{"formula": "cubic CdS", "sg": "F-43m", "case": "Na at the Cd position (Na_Cd)", "xc": "r2SCAN meta-GGA", "unpaired electron count at charge +1": 0.0, "unpaired electron count at charge 0": 1, "unpaired electron count at charge -1": 0.0}